S<sub>2</sub>Sc<sub>6</sub>SeTe<sub>3</sub> (C2/m) by r²SCAN -> computed energy gap 0.00 eV
BNbO4 (F-43m), (110) surface, 13.4 Å film by HISS+SOC -> computed energy gap 3.73 eV
CGe<sub>3</sub>Sn<sub>2</sub> (Imm2) by HSE06 -> computed energy gap 0.00 eV
Cu<sub>2</sub>FeMnTe<sub>4</sub> (P-42m) by r²SCAN (remark: not the ground state) -> computed energy gap 0.00 eV